{"formula": "gaseous [V(SH)4]2", "xc": "PBE0-D3(BJ)", "remark": "a ground state's spin is unsure", "shortest V-S distance (centre to ligand) [Å]": 2.230, "longest V-S distance (centre to ligand) [Å]": 2.629, "intrinsic atomic orbital charge on the central V [e]": 0.95, "Bader charge on the central V [e]": 1.64, "distance between the two central atoms [Å]": 3.091}